La5Bi3 [P63/mcm], Sn substituting for Bi, 8.33% Sn by PBE+D3(BJ) → density of states within about 0.4 eV of the Fermi level 0.923 states/eV per atom
WTiN [P31m], neutral Ti interstitial, 27-atom cell by GGA-PBE → density of states within about 0.4 eV of the Fermi level 0.534 states/eV per atom
Al$_{10}$MoNb [R$\bar{3}$], neutral Al-on-Mo antisite, 48-atom cell by r²SCAN → density of states within about 0.4 eV of the Fermi level 0.250 states/eV per atom
Nb2CP [P63/mmc] by GGA-PBEsol → density of states within about 0.4 eV of the Fermi level 0.341 states/eV per atom